MACE-MPA-0+D3(BJ) (machine-learned potential) predicts that neutral hydrogen in an interstitial position in TiTa3O6 (titanium tantalum oxide) (R-3) (40-site supercell, all Δμ = 0 relative to the elemental phases) has a defect formation energy of -0.83 eV.
DFT-PBEsol gives a neutral cesium vacancy defect in CsNaHgTe2 (cesium sodium mercury telluride) (C2/m) (30-site supercell, all Δμ = 0 relative to the elemental phases) a defect formation energy of 3.29 eV.
DFT (LDA) gives a neutral yttrium antisite on the gallium site in ordered YGa1.5Al1.5 (R-3m) (32-site supercell, all Δμ = 0 relative to the elemental phases) (remark: doubtful: it includes the strain energy of another functional's geometry) a defect formation energy of -0.23 eV.
DFT-r2SCAN gives a neutral ruthenium antisite on the vanadium site in intermetallic NbVRu2 (P4/mmm) (32-site supercell, all Δμ = 0 relative to the elemental phases) a defect formation energy of 2.17 eV.